DFT results

compound; space group; system; theory; remark; result
IrCs2OCl5; Cmcm; (001) face, film thickness 8.6 Å; HSE06; -; electron affinity (EA) 4.53 eV
wurtzite-derived Mg2SbN3; Cmc21; (110) face, film thickness 15.4 Å; HISS+SOC; -; electron affinity (EA) 3.52 eV
PbSb2O6-type manganese antimonate; -; (11-20) face, film thickness 7.8 Å; HSE12s; -; net magnetic moment μ 0.56 μB per atom
V7Pt intermetallic; I4/mmm; -; PBEsol; -; E_f -0.25 eV/atom
OsCs2O2F4; C2/m; (010) face, film thickness 12.6 Å; r²SCAN; -; surface formation energy 0.33 J m⁻²
strontium silver telluride (SrAg2Te2); I4/mmm; neutral missing tellurium atom, 25-atom cell, chemical potentials of the pure elements; SCAN+rVV10; -; E_f 1.93 eV
Pb2CdSSe2; I4mm; (100) surface, 8.4 Å film; WC; doubtful: it includes the strain energy of another functional's geometry; surface formation energy 0.38 J m⁻²
ordered In0.25Al0.75As0.5Sb0.5; R3m; (11-20) face, film thickness 6.4 Å; LDA; -; valence band maximum below the vacuum level 5.19 eV
Pd9AuSn2 intermetallic; P4/mmm; -; r²SCAN; -; electronic density of states near the Fermi level (within about 0.4 eV) 0.727 states/eV per atom
MnNi3 intermetallic; R-3m; (0001) face, film thickness 10.1 Å; PET-OMat-S (machine-learned potential); -; surface formation energy 2.01 J m⁻²
Y5PtZn4 intermetallic; P4/mmm; -; PET-OMat-S (machine-learned potential); -; incompressibility 64 GPa
titanium niobium carbide (TiNb2C2); C2/c; (110) face, film thickness 17.8 Å; HSE06; -; calculated electronic band gap 0.00 eV
cobalt vanadium sulfide (CoVS3); P21/m; (100) face, film thickness 17.5 Å; r2SCAN+rVV10; -; workfunction 5.84 eV
chromic oxide; Immm; (010) face, film thickness 5.8 Å; r²SCAN; not the ground state; "⟨dNN⟩ 1.947 angstrom; separation of the film's two opposite outermost atomic planes 4.298 angstrom; shortest nearest-neighbor distance 1.904 angstrom"
TaWN; P4/nmm; (100) surface, 6.1 Å film; rev-vdW-DF2; -; workfunction 4.07 eV
ordered Hf0.5Ti0.5GeO4; Pmmm; sulfur on the oxygen site (next to 2 Ge and 1 Ti), 1 out of 32; HSE06; -; "calculated largest spacing between adjacent energy levels near the Fermi level 2.734 eV; calculated electronic gap between occupied and empty levels 2.734 eV"
In6N2P3As; Cm; neutral missing indium atom (site 2 of 4), 36-atom cell, chemical potentials of the pure elements; LDA; doubtful: it includes the strain energy of another functional's geometry; E_f 2.59 eV
molybdenum vanadium oxide (Mo2VO6); P42/mnm; -; BEEF-vdW; doubtful: it includes the strain energy of another functional's geometry; E_f -2.05 eV/atom
ordered AlP0.25As0.375Sb0.375; Cm; neutral missing aluminum atom (site 1 of 8), 32-atom supercell; r²SCAN; -; "average outward displacement of the defect's nearest neighbors -0.208 angstrom; maximum atomic displacement in the host lattice 0.498 angstrom"
GaSc4GeC2; P-6m2; (11-20) face, film thickness 6.5 Å; r²SCAN; doubtful; electronic density of states near the Fermi level (within about 0.2 eV) 0.372 states/eV per atom
NbI3Br; C2/m; -; r2SCAN+rVV10; doubtful; hole eff. mass (directional harmonic avg.) 0.730 m₀
U2Ir2Sn intermetallic; P4/mbm; -; MS0; doubtful: it includes the strain energy of another functional's geometry; E_f -0.37 eV/atom
Sr2Pd3AuGa4; P-4m2; neutral Ga vacancy (site 3 of 3), 30-atom cell; r²SCAN; -; electronic density of states near the Fermi level (within about 0.4 eV) 0.435 states/eV per atom
WMoTl2BaO8; R3m; -; SG4; doubtful: the cell and its end members may not have kept one structure; mixing energy relative to BaTl2Mo2O8 and BaTl2W2O8 in the R-3m structure 0.137 meV/atom